ωB97M-V/SMD//B3LYP-D4 predicts that the cleavage of the Ge–O bond by H3PO4 in water for the GeCl3-OGeH3 cluster model of GeO2 (3 additional explicit H₂O, etchant at 1 mol L⁻¹, associative reaction path) (remark: this method missed its lab check) has an electronic energy ΔE of the prereaction complex referenced to the free reactants of -37.5 kJ/mol, an electronic energy ΔE of the first TS (formation of the germanium-oxygen bond) with the isolated reactants as zero of -28.1 kJ/mol, an electronic energy ΔE of the first intermediate (an adduct) with the separated reactants as zero of -43.2 kJ/mol, an electronic energy change from the isolated reactants to transition state 2 (2 transfers of hydrogen) of -21.9 kJ/mol, an electronic energy of the adduct intermediate IM2 with respect to the separated reactants of -31.7 kJ/mol and a TS3 electronic energy (Ge-O bond breaks, vs. free reactants) of -16.2 kJ/mol.
ωB97M-V/SMD//B3LYP-D4 gives the aqueous Ge(GeH3)(SiH3)(OH)-SiH3 + HF2⁻ reaction (Ge–Si cleavage, SiGe cluster model) (3 additional explicit water molecules, 1 M etchant, direct pathway without adduct formation) (remark: this method missed its lab check) an electronic energy ΔE of the prereaction complex referenced to the free reactants of -36.3 kJ/mol, a ΔE_elec(separated reactants → IM, bond cleaved, new group on the centre) of 79.5 kJ/mol, an electronic energy change from the isolated reactants to transition state 2 (3 transfers of hydrogen) of 98.6 kJ/mol and an electronic energy of the post-reactive complex measured from the reactants at infinite separation of -66.1 kJ/mol.
ωB97M-V/SMD//B3LYP-D4 predicts that the aqueous cleavage of the Ga-O bond of Ga(OH)2(H2O)-OSi(OH)3 (a cluster model of a silicate of Ga) by acid hydrolysis with H3O⁺ (with 3 extra water molecules treated explicitly, 1 mol L⁻¹ etchant, via hydrolysis) (remark: this method missed its lab check; includes the metal's uptake of water; the metal may hold too few waters; forms with a further bridge, which can be much lower, were left out) has an electronic energy ΔE of the prereaction complex referenced to the free reactants of -89.4 kJ/mol, a transition-state electronic energy for Ga–O bond cleavage relative to separated reactants of -58.8 kJ/mol and an electronic energy of the post-reactive complex measured from the reactants at infinite separation of -69.1 kJ/mol.
ωB97M-V/SMD//B3LYP-D4 gives the aqueous cleavage of the B-O bond of B(OH)2-OSi(OH)3 (a cluster model of borosilicate glass) by OH⁻ (3 further explicit waters, etchant at 1 mol/L, associative path) (remark: this method missed its lab check) an electronic energy ΔE of the prereaction complex referenced to the free reactants of -103.3 kJ/mol, an electronic energy of TS1 (B–O bond formation and H transfer) relative to the separated reactants of -69.4 kJ/mol, an adduct-intermediate electronic energy measured from the reactants at infinite separation of -115.4 kJ/mol, an electronic energy of the second transition state (B–O bond breaking) with respect to the isolated reactants of -71.1 kJ/mol and an electronic energy of the post-reactive complex measured from the reactants at infinite separation of -98.1 kJ/mol.